With PBE0-D3(BJ)//ωB97X-D3(BJ), we obtain for the gas-phase abstraction Ir(EtCp)(cod) + H → Ir(cyclo[CH2CH2CHCHCH2CHCHCH])(EtCp) + H2 (cod: 1,5-cyclooctadiene) (remark: the same calculation in ωB97M-V missed its lab check on transition metals' reaction enthalpies) a ΔHr(T = 298 K) of -47.5 kJ/mol.
Calculations on the gas-phase reaction MoCl5 + Si(NH2)3 → MoCl4 + SiCl(NH2)3 (second reactant: a molecular model of a K centre, which is a threefold Si with an unpaired electron; surface modeled: silicon nitride) with CCSD(T)//ωB97X-D3(BJ) (remark: not checked against measurements; the pair has a much lower bound form, so the molecule may stay on the site instead) yield a ΔHr(T = 298 K) of -324.5 kJ/mol.
Calculations on the gas-phase reaction Al(N(CH3)2)2(EtCp) → Al(N(CH3)2)2 + EtCp with optB88-vdW//PBE0-D3(BJ) (remark: not checked against measurements) yield a ΔHr(T = 298 K) of 282.8 kJ/mol.
Calculations on the gas-phase reaction TiCp(OiPr)3 → TiCp(OH)(OiPr)2 + propene with ωB97M-V//PBE0-D3(BJ) (remark: not checked against measurements) yield a 298 K reaction enthalpy of 72.4 kJ/mol, a ΔG (298 K, 1 bar) of 19 kJ/mol, a ΔG (500 K, 1 bar) of -20 kJ/mol and a ΔG (700 K, 1 bar) of -59 kJ/mol.
With ωB97M-V//ωB97X-D3(BJ), we obtain for the gas-phase reaction Si(CH3)3(N(CH3)2) + Si(OH)(NH2)3 → Si(CH3)3(OSi(NH2)3) + HN(CH3)2 (second reactant: a molecular model of a silanol on nitride; surface modeled: silicon nitride) (remark: not checked against measurements) a ΔHr(T = 298 K) of -69.2 kJ/mol, a Gibbs free energy of the products relative to the reactants at 100 °C and 1 bar of -64.2 kJ/mol, a Gibbs free energy of the products relative to the reactants at 200 °C and 1 bar of -62.2 kJ/mol, a Gibbs free energy of the products relative to the reactants at 300 °C and 1 bar of -60.0 kJ/mol and a Gibbs free energy of the products relative to the reactants at 400 °C and 1 bar of -57.7 kJ/mol.
Calculations on the gas-phase reaction ZnHCl → Zn + HCl with PBE0-D3(BJ) (remark: not checked against measurements) yield a 298 K reaction enthalpy of 117.5 kJ/mol and an entropy of reaction, ΔS_rxn (T = 298 K, P = 1 bar) of 103 J/(mol K).
With ωB97M(2)//PBE0-D3(BJ), we obtain for the gas-phase reaction RuO3 → RuO + O2 (remark: not checked against measurements; far from the other functionals; spin-orbit coupling is treated only roughly) a ΔHr(T = 298 K) of 513.9 kJ/mol.
Calculations on the gas-phase silylation RuCl4 + Si2H6 → Ru(SiH3)Cl3 + SiH3Cl with PBE0-D3(BJ)//ωB97X-D3(BJ) (remark: not checked against measurements; a ground state's spin is unsure; a species has a lower, rearranged form) yield a ΔHr(T = 298 K) of -128.2 kJ/mol.